{"compound": "LiAg2", "space_group": "P-62m, No. 189", "method": "LDA", "remark": "doubtful: it includes the strain energy of another functional's geometry", "formation enthalpy [eV/atom]": -0.14}
{"compound": "DyNbS4", "space_group": "I-4m2", "system": "at 3 GPa", "method": "GGA-PBEsol", "magnetic moment per atom [μB per atom]": 0.84}